First-principles data

r2SCAN meta-GGA run on ordered In0.375Al0.5Ga0.125As in Amm2 (remark: doubtful: it includes the strain energy of another functional's geometry) finished: E_form = -0.5 eV atom⁻¹
DFT (PBEsol) run on CdZn4S4Se in R3m, (11-20) surface, 7.8 Å film finished: conduction band minimum below the vacuum level = 3.9 eV
r2SCAN meta-GGA run on Co4NbTi in F-43m finished: electronic DOS in a window of about ±0.4 eV centered on the Fermi energy = 1.345 states/eV per atom
DFT-LDA run on BiSbSTe2 in R3m, P substituting for S, 1 in 7 (remark: doubtful: it includes the strain energy of another functional's geometry) finished: substitution energy = 1.5 eV